DFT results

With DFT (r2SCAN), we obtain for tetragonal Mg5ZnSn in P4/mmm an unscreened free-carrier plasma energy ħω_p of 5.02 eV, a smallest principal Drude plasma energy ħω_p of 4.50 eV, a lowest bulk plasmon energy of 11.82 eV, a LSPR quality factor −ε′/ε″ (λ = 633 nm) of 0.31, an absorptance averaged over the solar spectrum in the opaque limit of 31 % and a daylight transmission at 10 nm thickness of 10 %.
With r2SCAN+rVV10, we obtain for orthorhombic Sr2PdSb3 in Pmm2 an unscreened free-carrier plasma energy ħω_p of 2.94 eV, a smallest principal Drude plasma energy ħω_p of 2.81 eV, a lowest bulk plasmon energy of 12.42 eV, a LSPR quality factor −ε′/ε″ (λ = 633 nm) of 0.04, an absorptance averaged over the solar spectrum in the opaque limit of 51 % and a daylight transmission at 10 nm thickness of 33 %.